Compound  Symmetry  Method  Result
Li2Co2P3O11  P1  r2SCAN+U  volumetric mass density 3.16 g/cm3; decomposition energy ΔE_d (compound minus competing phases) 42 meV/atom
CdCs2I4  C2221  hybrid DFT (HSE06)  calculated direct gap E_g^dir 4.08 eV